| crystal | space group | case | theory | remark | result |
|---|---|---|---|---|---|
| gaseous Zn(Me-amd) | - | name: (N,N'-dimethylacetamidinato)zinc | G0W0@ωB97X-D3(BJ)//ωB97X-D3(BJ) | not checked against measurements | IE of occupied level 13, numbered from the top with degenerate levels merged 15.5 eV; IE of occupied level 14, numbered from the top with degenerate levels merged 15.6 eV; IE of occupied level 15, numbered from the top with degenerate levels merged 15.9 eV; IE of occupied level 16, numbered from the top with degenerate levels merged 16.1 eV; IE of occupied level 17, numbered from the top with degenerate levels merged 16.2 eV; IE of occupied level 18, numbered from the top with degenerate levels merged 16.5 eV |
| TiN(001)/m-HfO2(010)/TiN(001) stack with 7.5 extra O atoms per nm² | - | added F atom (bonded to 3 Ti at 2.04 to 2.47 Å and 1 Hf at 2.69 Å; 0.6 Å outside the electrode's outer plane) at interstitial F (0.6 Å outside the electrode's outer plane) in a stack | LAK ΔSCF on r2SCAN geometries | atoms' shifts narrowly missed their lab check; one small model of the interface; includes a wider rearrangement of the stack; atoms move off their sites; the oxide's binding energies are probably too high | F 1s BE (vs. EF, calibrated to one measured line) 685.28 eV |
| OH-terminated α-cristobalite SiO2(101) with 4.9 OH nm⁻² as single silanols | - | reaction O-WF5* + iPrOH → O-WF4(OiPr)* + HF (co-reactant's ligand exchange; following O-H* + WF6 → O-WF5* + HF; the grafted W is bonded to one O of the surface), calculated in a cell of 1.63 square nanometers | r2SCAN+rVV10 | - | vacuum-referenced highest occupied level of the reacted slab once any volatile product has desorbed -7.99 eV; lowest unoccupied orbital energy of the slab on the vacuum scale after the step, once any gaseous product has left -4.24 eV; outward dipole moment change Δμ per cell after the reaction step, relative to the surface before it, excluding any gas-phase product 0.38 e Å |
| carbon diffusion in bulk face-centered cubic gold | - | - | r²SCAN | this method missed its lab check | interstitial C hop barrier 0.52 eV |
| Sn substitution for Mo at the (112)[1-10] symmetric tilt GB in C11b-type MoSi2 | - | replacing Mo at the most open boundary site, coverage of one solute atom per 0.82 nm² | r²SCAN | not checked against measurements | segregation energy from substitutional solution in the MoSi2 bulk (negative when the solute is bound) -2.23 eV |
| interstitial H near the interface of HfO2 on Si(001) | - | 0.6 Å into the amorphous HfO2 from interface 2, the lower (001) face of Si against HfO2, bonded to 1 O at charge +1, bonded to 1 Si at charge -1 | HISS | one site in one model; a metastable level in HSE06; the same calculation in HSE06 missed its lab check | thermodynamic transition level ε(0/-1) relative to the Si valence band maximum 0.06 eV |
| a-ZrO2 on a-Al2O3 | - | Zr atom (bonded to 6 O at 2.06 to 2.26 Å; 2.4 Å from the defect's centre; 4.7 Å into the amorphous ZrO2 from the interface) at an O vacancy (charge +2; 5.7 Å into the amorphous ZrO2 from the interface) in a stack | HSE06 ΔSCF | atoms' shifts narrowly missed their lab check; one small model of the interface; includes a wider rearrangement of the stack | change in the same atom's Zr 3d binding energy on introducing the defect 0.51 eV |
| amorphous In-Ga mixed oxide with a molar In-to-Ga ratio of 2:1 | - | O atom (of a hydroxyl; neighbours Ga at 1.90 Å (which has 5 O), In at 2.08 Å (5 O); H at 0.987 Å; 0.99 Å from the defect) at interstitial H (charge +1; as a hydroxyl; nearest metals Ga at 2.5 Å, In at 2.7 Å, In at 2.8 Å, Ga at 3.1 Å and In at 3.1 Å) | HSE06 ΔSCF on r2SCAN geometries | a learned potential made the glass; includes a lasting rearrangement of the glass; without the cell's charged background, about 0.2 eV higher per unit of positive charge | O 1s core-level binding energy shift relative to the O average in the defect-free film 1.85 eV |
| P substituting for Si at the coincidence interface of C54 TiSi2(001) with Ti-terminated TiN(111) | - | 1.38 nm² per solute atom, 7:19 coincidence of surface unit cells, 4.2° in-plane rotation, strain in TiN of -3.1% and -3.6%, a-axis shortest and c-axis longest | r²SCAN | not checked against measurements; an idealized interface, with no sites tried inside the TiN; may not be fully relaxed; the host has moments that may be an artifact; the interface was relaxed in a higher electronic state; the conductor would break within itself first | fracture-surface segregation energy of a substitutional solute relative to bulk TiSi2, solute on the TiSi2 side (negative if bound) -0.56 eV |
| ZrO2 | P21/c | cleavage on the (010) plane, baddeleyite structure, axes a < b < c, β = 99°, cut between atomic planes 0.08 Å apart, with O outermost on both sides | r²SCAN | - | rigid decohesion energy at an opening of 0.15 Å 0.183 J/m²; rigid decohesion energy at an opening of 0.3 Å 0.630 J/m²; rigid decohesion energy at an opening of 0.45 Å 1.214 J/m²; rigid decohesion energy at an opening of 0.56 Å 1.677 J/m²; rigid decohesion energy at an opening of 0.6 Å 1.846 J/m²; rigid decohesion energy at an opening of 0.8 Å 2.663 J/m² |
| 4H-SiC | P63mc | B on Si's site next to Mg on Si's site, 4H polytype, charge 0, spin 3/2, on the quasi-cubic site of Si and the quasi-cubic site of Si, about C1 symmetry | PBEsol on HSE06 geometries | such values missed their lab check; the ground state is unsure; not corrected for spin contamination; values under 150 MHz may be the supercell's; D's sign means little | electron spin dipole-dipole part of the fine-structure parameter D -276 MHz; spin-spin ZFS parameter abs(ESS) 80 MHz |
| gaseous Ge(NHMe)(NEtMe) | - | name: (ethylmethylamido)(methylamido)germanium | binary-encounter-Bethe (BEB) theory on G0W0 levels//ωB97X-D3(BJ) | this method missed its lab check | peak total electron-impact ionisation cross-section 21.2 Å² |
| amorphous Ga-Zn oxide (Ga:Zn = 1:1) | - | O atom (bonded to 2 Ga and 2 Zn; to 2 Ga and 1 Zn without the defect; 3.88 Å from the defect) at interstitial H (charge -1; as H on metal; nearest metals Zn at 1.7 Å, Zn at 1.7 Å, Zn at 3.2 Å, Ga at 3.3 Å and Ga at 3.3 Å) | HSE06 on r2SCAN geometries | such values missed their lab check; a learned potential made the glass; usually not the lowest form at this charge | ¹⁷O quadrupolar coupling constant C_Q 4.81 MHz |
| low-density a-InGaZnO4 (ρ = 4.75 g/cm³) | - | O atom (neighbours Zn at 2.01 Å (which has 4 O), Ga at 2.02 Å (3 O), In at 2.21 Å (5 O), In at 2.21 Å (4 O); 2.51 Å from the defect) at an O vacancy (charge 0; the missing O was bonded to 2 In and 1 Ga; nearest metals Ga at 1.4 Å, In at 1.7 Å, In at 2.3 Å, Ga at 3.3 Å and Zn at 3.8 Å), broadened by 1 eV, energy scale aligned to the experimental peak of ZnO | r2SCAN with half a core hole | not checked against measurements; a learned potential made the glass | σ_peak (O K-edge absorption, 1st of 2 peaks) 1.06 Mb; O K-edge absorption cross section at the 2nd of 2 peaks 0.51 Mb |
| reaction Ti(N(CH3)2)Cl2* → Ti(N(CH3)2)Cl* + Cl* on Si/Ti-terminated Ti5Si3(0001) | - | - | r2SCAN+rVV10//rev-vdW-DF2 | this method puts whole depositions too far uphill; run without spin, with rev-vdW-DF2's change with spin added; the program warned about an electronic state | energy of reaction with all species adsorbed separately -0.48 eV |
| Al8SbAs7 | F-43m | interstitial Ru, an ordered alloy | DD-RSH-CAM | a lower state may be missing; less sure for a partly filled d or f shell; this method missed its lab check | trap level Et − Ev (+/0) 0.73 eV; donor ionization energy (+/0) 1.05 eV |